{"compound": "MgNiO2", "space_group": "P4/mmm", "system": "temperature: 300, mass of: Ni, mass: 24.3", "method": "Boltzmann equation in r2SCAN+U, with Ni's mass set to 24.3", "mean width of the phonons, as a share of their frequency, at 300 K by the Boltzmann equation in r2SCAN+U, with one element's mass changed [%]": 0.56, "share of the lattice thermal conductivity that is tunnelling between modes at 300 K by the Boltzmann equation in r2SCAN+U, with one element's mass changed [%]": 0.43, "share of the heat-carrying phonons' scattering that is by four-phonon collisions at 300 K by the Boltzmann equation in r2SCAN+U, with one element's mass changed [%]": 9.9, "free path beyond which half of the heat is carried at 300 K by the Boltzmann equation in r2SCAN+U, with one element's mass changed [nm]": 63.8}